iron tin silicide (FeSnSi2) (space group Cmcm, no. 63) by r2SCAN => density of states within about 0.2 eV of the Fermi level 0.393 states/eV per atom
Ni3Pt4Cu intermetallic (space group P4/mmm, no. 123), +1% uniaxial strain along [001] by HSE06 => density of states within about 0.2 eV of the Fermi level 0.339 states/eV per atom, spin polarisation near the Fermi level -29.62 %, largest spin moment on one atom 1.334 μB